{"formula": "GaAlAs₂ (space group P-4m2) in which Te replaces 3.12% of the As atoms (6.8×10²⁰ cm⁻³)", "case": "ordered alloy, periodic array of neutral dopants, at the undoped r2SCAN lattice, no spin-orbit coupling", "xc": "HSE06 on r2SCAN geometries", "remark": "not checked against measurements", "number of conduction-band electrons per donor": 1, "theoretical band gap E_g of the undoped host [eV]": 1.825}
{"formula": "V_Al near the Si₃N₄/Al₀.₂₅Ga₀.₇₅N interface on the polar faces of Al₀.₂₅Ga₀.₇₅N", "case": "5.8 Å into the Al0.25Ga0.75N from interface 1, the metal face, (0001), of Al0.25Ga0.75N against Si3N4, at a site bonded to 4 N", "xc": "HISS", "remark": "one site in one model; not converged with the cell's size; the same calculation in HSE06 missed its lab check", "effective Hubbard correlation energy U of the defect at charge -2 [eV]": 0.53}
{"formula": "HfO₂(-111) (monoclinic, hydroxylated, terminal OH 2.3/nm², bridging OH 2.3/nm²)", "case": "band of the Hf-O stretch of OH bonded to two Hf (mixed with the bend of OH bonded to two Hf; the higher in wavenumber of 2 such; one mode per cell) at the reacting site before the step O-HfCl3* + H2O → O-HfCl2(OH)* + HCl (earlier: HfCl4 binds at O-H and loses Cl as HCl), 1.3 nm² cell", "xc": "PBEsol", "⟨d⟩ of the stretching bonds [Å]": 2.046}
{"formula": "hexagonal ruthenium", "sg": "P6₃/mmc, No. 194", "case": "Mo on one Ru site paired with F displaced from the center of a second, vacant Ru site, 96-site supercell, 2.08 Å apart, on lattice sites 2.65 Å apart, sharing 2 host neighbours, F beside 2 Ru", "xc": "r²SCAN", "minimum F-Ru distance [Å]": 2.15, "displacement of F from the ideal lattice site [Å]": 0.80}
{"formula": "(100) silicon with a 2×1 dimer reconstruction and every dimer atom singly Cl-terminated", "case": "etch step (*Si)2(*SiCl)SiCl + CF3(g) → (*Si)2SiCl(CF3) + *SiCl• (CF3• breaking the Si-Si dimer bond), 1.18 nm² cell", "xc": "transition-state theory on rev-vdW-DF2//r2SCAN+rVV10", "remark": "r2SCAN+rVV10 missed its lab check on barriers; a lower path may exist; semilocal DFT tends to lower or remove radicals' barriers", "log10 of the reaction rate per free site in s⁻¹ from the gas phase at 1 Torr and 25 °C": -7.7, "log10 of the reaction rate per free site in s⁻¹ from the gas phase at 1 Torr and 250 °C": -3.8, "log10 of the reaction rate per free site in s⁻¹ from the gas phase at 1 Torr and 600 °C": -1.5, "log10 of the rate constant in s⁻¹ for passage from the adsorbed state through the TS at 25 °C": 0.4, "log10 of the rate constant in s⁻¹ for passage from the adsorbed state through the TS at 250 °C": 4.9}
{"formula": "aluminum-doped diamond (Fd-3m, 3.12% of C sites substituted, 5.5×10²¹ cm⁻³)", "case": "periodic array of neutral dopants, at the undoped r2SCAN lattice, no spin-orbit coupling", "xc": "LAK on r2SCAN geometries", "remark": "not checked against measurements; its carriers are neither clearly free nor bound", "doping-induced conduction band edge shift (aligned at the host cores) [eV]": 0.191, "band-unfolding weight of the CBM state [%]": 88, "Al character of the CBM [%]": 5.0}
{"formula": "Si0.5Ge0.5(100)-(2×1), with one H on each dimer atom", "case": "etch step (*Ge)2(*SiH)Ge• + CCl4(g) → (*Ge)2(*SiH)GeCl + CCl3(g) (the dangling bond taking Cl from CCl4), 1.22 nm² cell", "xc": "r2SCAN+rVV10", "remark": "its k-points omit Γ, so the gap may be too wide; one random arrangement of the alloy", "lowest unoccupied energy level of the slab relative to vacuum after the reaction step and removal of any gaseous product [eV]": -3.72}
{"formula": "reaction 5/2 Zr(CH3)2Cp2(g) + Si2Cl6(g) + 10 H2(g) → ZrSi2(s) + 3/2 ZrCl4(g) + 15 C2H4(g)", "xc": "rev-vdW-DF2", "remark": "this method missed its lab check, putting depositions too far uphill", "electronic contribution to the reaction energy [eV]": 2.15, "reaction free energy at 200 °C with each gas at 1 bar [eV]": -0.58, "reaction free energy at 300 °C with each gas at 1 bar [eV]": -1.40, "reaction free energy at 400 °C with each gas at 1 bar [eV]": -2.16}
{"formula": "SiO2 on the polar faces of Al0.25Ga0.75N", "case": "Ga atom (bonded to 1 O at 1.90 Å and 3 N at 1.91 to 1.94 Å; bonded to the added O; 1.4 Å into the Al0.25Ga0.75N from the interface at the N face (000-1) of Al0.25Ga0.75N) at an N dangling bond (backed by two Ga and one Al) with O in place of the N (charge 0; 1.1 Å into the Al0.25Ga0.75N from the interface at the N face (000-1) of Al0.25Ga0.75N) in a stack", "xc": "PBEsol ΔSCF on HSE06 geometries", "remark": "atoms' shifts narrowly missed their lab check; one small model of the interface", "Ga 2p core-level shift (CLS) from the mean binding energy inside the Al₀.₂₅Ga₀.₇₅N in the absence of the defect [eV]": 0.56, "Ga 2p initial-state shift with respect to the average binding energy in the interior of the Al₀.₂₅Ga₀.₇₅N without the defect [eV]": 0.29, "Ga 2p CLS, final-state term (zero at the mean line inside defect-free Al₀.₂₅Ga₀.₇₅N) [eV]": 0.27}
{"formula": "SiH₃(NiPr₂) on GaN(0001) with 75% of top Ga sites capped by OH and 25% by H₂O", "case": "coverage 0.95 per nm², intact", "xc": "r2SCAN+rVV10", "remark": "the slab has an unscreened polarization field; the surface is metastable, as it has a lower form", "slab deformation energy [eV]": 0.02, "E_def(adsorbate) [eV]": 0.02, "interaction energy of the deformed adsorbate and surface [eV]": -0.61, "nonlocal dispersion contribution to the adsorption energy [eV]": -0.40}
{"formula": "bond cleavage in MoP(PF₃)₄* yielding Mo(PF₃)₄* and P* on the Mo/N-terminated (001) facet of β-phase Mo₂N", "xc": "harmonic transition-state theory on RPBE//rev-vdW-DF2", "remark": "only an estimate, as no saddle converged", "log10 of the reverse rate constant in s⁻¹ at 300 °C, per site at unit coverages": 1.3}
{"formula": "4H-silicon carbide", "sg": "P6₃mc, No. 186", "case": "N(C)–Cl(C) complex, 4H polytype, charge +1, spin 1/2, on the hexagonal site of C and the hexagonal site of C, about C1 symmetry, nucleus: Si with 4 C at 1.88 to 1.90 Å and 1 Si at 2.64 Å, 2.64 Å from the atom with the most spin", "xc": "PBEsol on HSE06 geometries", "local spin population from Voronoi analysis [electrons]": 0.050}
{"formula": "AlAs:Ge (F-43m, [Ge] = 1.4×10²¹ cm⁻³, 6.25% of the Al sublattice)", "case": "periodic array of neutral dopants, at the undoped r2SCAN lattice, no spin-orbit coupling", "xc": "r²SCAN", "remark": "not checked against measurements; its carriers are neither clearly free nor bound", "theoretical change in E_g with doping (host-like valence edge to host-like conduction edge) [eV]": -0.009}
{"formula": "zinc-blende GaP", "sg": "F-43m", "case": "O on P's site next to O on P's site, charge +2, C2v symmetry, local vibrational mode: the 5th highest of 6 found about its light atoms, shared by the defect's O and O, in a phonon gap", "xc": "r²SCAN", "tilt of the oscillation direction away from ⟨111⟩ for one of the two O atoms of the defect complex [degrees]": 7}
{"formula": "H interstitial near the amorphous Al₂O₃/monolayer WSe₂ interface", "case": "3.3 Å into the amorphous Al2O3 from interface 2, bonded to 1 O at charge +1, bonded to 2 Al at charge -1, Fermi level at the VBM of monolayer WSe2, against H2 molecules", "xc": "HSE06+D3(BJ)", "remark": "one site in one model; includes a wider rearrangement of the stack; not checked against measurements", "formation energy for a defect charge of +1 [eV]": -1.14}
{"formula": "SiO₂/Si(110) interface", "case": "Si atom (bonded to 1 O at 1.66 Å and 3 Si at 2.32 to 2.35 Å; 4.3 Å from the defect's centre; 1.1 Å into the Si from the interface) at interstitial H (charge -1; 2.6 Å into the Si from the interface) in a stack", "xc": "HSE06", "remark": "one small model of the interface", "IAO-derived net atomic charge q(Si) in the ground state [e]": 0.52}
{"formula": "Ge monomer on Pd(100)", "xc": "transition-state theory on r2SCAN+rVV10 with PBEsol's prefactor", "remark": "this method missed its lab check on barriers; the slab's magnetism may be an artefact; the prefactor is assumed, and may be tenfold off", "Γ_ex per path for adatom exchange with a surface atom at 25 °C [s⁻¹]": 0.79, "Γ_ex per path for adatom exchange with a surface atom at 100 °C [s⁻¹]": 290, "Γ_ex per path for adatom exchange with a surface atom at 250 °C [s⁻¹]": 250000, "Γ_ex per path for adatom exchange with a surface atom at 400 °C [s⁻¹]": 1e+07}
{"formula": "aqueous oxidation of the Si-C bond in Si(OH)₂F-CH₃, a cluster model of a low-k organosilicate, by H₂O₂ with F⁻", "case": "3 further explicit waters, etchant at 1 mol/L, its parts already together, multistep oxidation", "xc": "LC-ωPBE-D3(BJ)/SMD//B3LYP-D4", "remark": "this method missed its lab check; the change with temperature is unreliable", "per-bond log10 TST rate (rate in s⁻¹) for 1 M preassociated etchant at T = 80 °C": -13.6}
{"formula": "cubic platinum dialuminide", "sg": "Fm-3m, No. 225", "case": "Ca(Pt) defect", "xc": "r²SCAN", "remark": "not checked against measurements", "heat of solution of calcium (references: bulk Ca and bulk Pt) [eV]": 3.85}
{"formula": "amorphous In-Ga oxide (In:Ga = 1:5)", "case": "O atom (bonded to 3 Ga; 3.46 Å from the defect) at an O vacancy (charge +2; the missing O was bonded to 3 Ga; nearest metals Ga at 1.7 Å, Ga at 2.1 Å, Ga at 2.2 Å, Ga at 2.5 Å and Ga at 3.3 Å)", "xc": "HSE06 on r2SCAN geometries", "remark": "such values missed their lab check; a learned potential made the glass", "¹⁷O quadrupole coupling C_Q (eQV_zz/h) [MHz]": 6.36}
{"formula": "tetragonal hafnium silicate", "sg": "I4₁/amd, No. 141", "case": "Niᵢ defect, in the lowest form on its migration path", "xc": "HSE06", "remark": "not checked against measurements", "relaxation volume at charge +2, Fermi level at the top of the valence band [Å^3]": 7.7, "relaxation volume for q = +2, E_F at the CBM [Å^3]": 15.6}
{"formula": "cubic yttria", "sg": "Ia-3, No. 206", "case": "Hᵢ defect, net spin 1 μB at charge 0 and 0 μB at charge -1, in a metastable form at charge 0", "xc": "DD-r2SCAN", "remark": "one charge is never the lowest (negative U)", "mass-weighted displacement ΔQ between charge states 0 and -1 [amu^½ Å]": 3.09, "maximum ionic displacement between the 0 and -1 charge states [Å]": 0.17}
{"formula": "reaction AlCpCl2* → AlCl2* + (Cp)* on Al/Cu-terminated θ-CuAl2(101)", "xc": "rev-vdW-DF2", "transition-state Al–C bond length for the bond being broken [Å]": 2.79, "imaginary frequency of the transition state (magnitude, rigid slab) [1/cm]": 73, "Q_ads^TS (Bader, net) [e]": -0.43, "ΔE_ZPE‡ for the forward reaction [eV]": -0.02}
{"formula": "H-containing amorphous SiBCN (8 at.% H, simulated as Si₂₈B₂₄N₅₄C₈H₁₀)", "case": "reaction B-C + HBr → B-Br + H-C of one molecule with one B-C bond, at one 1.61 Å bond picked for a low transition state and for a low product, with the attacked B bonded to 2 N and 1 C, and the leaving C to 4 B at angles of 109°, 111° and 118° to the bond, before the molecule comes", "xc": "r2SCAN+rVV10", "remark": "the glass is a bond-switching model", "Bader atomic charge Q of the attacked boron centre [e]": 2.16, "partial charge (Bader) on the leaving C [e]": -2.48}